HSE06 on r2SCAN geometries gives an O atom (bonded to 1 In and 3 Zn; 3.54 Å from the defect) at interstitial H (charge +1; as a hydroxyl; nearest metals Zn at 2.4 Å, Zn at 2.5 Å, In at 2.6 Å, In at 2.7 Å and In at 2.7 Å) in amorphous indium zinc oxide with an atomic In:Zn ratio of 1:3 (remark: such values missed their lab check; a learned potential made the glass) an electric quadrupole coupling constant C_Q of the O-17 nucleus of -1.21 MHz.